Simulation summary

HSE06 gives rhombohedral perovskite NiO3Pr (remark: 4f moments left out) a largest sphere-integrated Ni moment magnitude of 1.18 μ_B.

r2SCAN+U predicts that Ba2O4V (space group P21/c, #14) has a maximum sphere-projected spin moment of 0.69 μ_B and an altermagnetic stabilisation energy, min E_other − min E_AM of -1.4 meV per magnetic atom.

r2SCAN gives rhombohedral YOF (space group R-3m) an energy spacing of the two uppermost valence bands of 0.36 eV.

r2SCAN gives VZn3Zr4 (space group P4/mmm, #123) a formation enthalpy of -0.25 eV atom⁻¹.